formula; space group; case; functional; formation energy [eV per atom]
In3N8Nb3W3; P3, No. 143; no spin; r²SCAN; -0.66
Pr2Cd6O8(O2); C2/m; -; r²SCAN; -1.80
HoNiPb5; Cmcm, No. 63; -; r²SCAN; -0.17
B6Be4H27Li; P42, No. 77; -; r²SCAN; -0.13